First-principles data

Q: What does HSE give for cubic magnesium arsenate (Mg3(AsO4)2) [P4_332, no. 212]?
A: The calculated band gap Eg is 5.3 eV.

Q: What does HSE give for SrLaBiZnO6 [P21]?
A: The calculated band gap Eg is 2.4 eV.

Task: estimate the HSE result for triclinic MoS8 (molybdenum sulfide) [P-1, no. 2].
Answer: calculated band gap Eg 1.5 eV

Q: What does HSE give for trigonal BSF [P3c1, no. 158]?
A: The calculated band gap Eg is 5.0 eV.